{"compound": "magnetite (Fe3O4)", "space_group": "Fd-3m", "method": "WC", "calculated band gap [eV]": 0.0}